First-principles data

r2SCAN run on tetragonal TaVSe8 (P422, #89) finished: density of states within about 0.4 eV of the Fermi level = 0.282 states/eV per atom
PBE run on Cu2Al3 (P-3m1) finished: density of states within about 0.4 eV of the Fermi level = 0.279 states/eV per atom
PBE run on Cu2As (P4/nmm), neutral As vacancy, 24-atom cell finished: density of states within about 0.4 eV of the Fermi level = 0.320 states/eV per atom
AM05 run on monoclinic Hf2Zr3VN6 (C2, #5) finished: density of states within about 0.4 eV of the Fermi level = 0.383 states/eV per atom